Within MACE-MPA-0 (machine-learned potential), PtRhMo2 (Cmmm) (remark: without LO-TO splitting) is found to have a top optical phonon of 208 cm⁻¹.

ordered Sn1.5Si2.5Pb3 (R3m) was studied in PET-MAD-S 1.6 (machine-learned potential) (remark: without LO-TO splitting), where its top optical phonon equals 429 cm⁻¹.

Ni5Pt6Co (Immm) was studied in EAM (force field) (remark: without LO-TO splitting), where its top optical phonon equals 245 cm⁻¹.

VCo4Ga3 (I4/mmm) was studied in PET-OMat-S (machine-learned potential) (remark: without LO-TO splitting), where its top optical phonon equals 281 cm⁻¹.

Within PET-MAD-S 1.6+D3(BJ) (machine-learned potential), AuC6F5 (Cmcm) (remark: without LO-TO splitting) is found to have a top optical phonon of 1609 cm⁻¹.

Within r2SCAN+D3(BJ), monoclinic CBr4 (C2/c) (at 8 GPa) (remark: without LO-TO splitting) is found to have a top optical phonon of 679 cm⁻¹.

Within MACE-MPA-0+D3(BJ) (machine-learned potential), C4H12F4O2Se2Sn2 (P-1) (remark: without LO-TO splitting) is found to have a top optical phonon of 3094 cm⁻¹.

Zr3Fe2Cu (P4/mmm) was studied in PBEsol (remark: without LO-TO splitting), where its top optical phonon equals 230 cm⁻¹.